formula  symmetry  case  theory  result
GeIr4SnZn2  P4/mmm  Ir-193 Mossbauer data  r2SCAN meta-GGA  Ir Mössbauer isomer shift with respect to iridium metal -1.20 mm/s
Ti6IrBi  Pm-3  193Ir Mössbauer spectrum  r2SCAN meta-GGA  Ir Mössbauer isomer shift with respect to iridium metal 1.58 mm/s
IrMgRuSi  F-43m  Ir-193 Mossbauer data  r2SCAN meta-GGA  Ir Mössbauer isomer shift with respect to iridium metal -0.49 mm/s; ΔE_Q(Ir) 0.00 mm/s
IrPt3Si4Y2  P-4m2  Ir-193 Mossbauer data  r2SCAN meta-GGA  Ir Mössbauer isomer shift with respect to iridium metal -0.34 mm/s
IrPdV2  Pmmn  Ir-193 Mossbauer data  r2SCAN meta-GGA  Ir Mössbauer isomer shift with respect to iridium metal 1.55 mm/s
Ir2Sr5Zn5  C2/m  Ir-193 Mossbauer data  r2SCAN meta-GGA  Ir Mössbauer isomer shift with respect to iridium metal 1.54 mm/s
IrSe4Ti  C2/m  Ir-193 Mossbauer data  r2SCAN+rVV10  Ir Mössbauer isomer shift with respect to iridium metal -0.82 mm/s
LaHfTiIr2  I-4m2  193Ir Mössbauer spectrum  r2SCAN meta-GGA  Ir Mössbauer isomer shift with respect to iridium metal 2.68 mm/s
CoIrY  Imma  Ir-193 Mossbauer data  r2SCAN meta-GGA  Ir Mössbauer isomer shift with respect to iridium metal 1.28 mm/s
Ca4IrSn8  Pmm2  Ir-193 Mossbauer data  r2SCAN meta-GGA  Ir Mössbauer isomer shift with respect to iridium metal -0.24 mm/s
IrTiV2  P42/mmc  Ir-193 Mossbauer data  r2SCAN meta-GGA  Ir Mössbauer isomer shift with respect to iridium metal 2.29 mm/s
Al3HfIr2NiZr2  Amm2  Ir-193 Mossbauer data  r2SCAN meta-GGA  Ir Mössbauer isomer shift with respect to iridium metal 1.92 mm/s
Ir2Mg5Rh  Pbam  Ir-193 Mossbauer data  r2SCAN meta-GGA  Ir Mössbauer isomer shift with respect to iridium metal -0.42 mm/s
GaIrPdZn  F-43m  Ir-193 Mossbauer data  r2SCAN meta-GGA  Ir Mössbauer isomer shift with respect to iridium metal -0.88 mm/s; ΔE_Q(Ir) 0.00 mm/s
Ir2MnTa  I4/mmm  Ir-193 Mossbauer data  r2SCAN meta-GGA  Ir Mössbauer isomer shift with respect to iridium metal 0.77 mm/s
Ir2NbZn  I4/mmm  Ir-193 Mossbauer data  r2SCAN meta-GGA  Ir Mössbauer isomer shift with respect to iridium metal 0.40 mm/s
IrSr2  Fm-3m  Ir-193 Mossbauer data  r2SCAN meta-GGA  Ir Mössbauer isomer shift with respect to iridium metal 2.28 mm/s; ΔE_Q(Ir) 0.00 mm/s
IrNa2O6Y  P21/c  Ir-193 Mossbauer data  r2SCAN meta-GGA  Ir Mössbauer isomer shift with respect to iridium metal 1.66 mm/s
Y2Rh3IrP4  P-4m2  193Ir Mössbauer spectrum  r2SCAN meta-GGA  Ir Mössbauer isomer shift with respect to iridium metal -0.82 mm/s
IrMoSi  Pnma  Ir-193 Mossbauer data  r2SCAN meta-GGA  Ir Mössbauer isomer shift with respect to iridium metal 0.17 mm/s
AgCuIrO4  Imma  Ir-193 Mossbauer data  r2SCAN meta-GGA  Ir Mössbauer isomer shift with respect to iridium metal -0.22 mm/s
B6Co2IrY2  Cmmm  Ir-193 Mossbauer data  r2SCAN meta-GGA  Ir Mössbauer isomer shift with respect to iridium metal 1.03 mm/s
TaNi4Ir  F-43m  193Ir Mössbauer spectrum  r2SCAN meta-GGA  Ir Mössbauer isomer shift with respect to iridium metal 0.30 mm/s; ΔE_Q(Ir) 0.00 mm/s
IrPdZn4  C2/m  Ir-193 Mossbauer data  r2SCAN meta-GGA  Ir Mössbauer isomer shift with respect to iridium metal -0.58 mm/s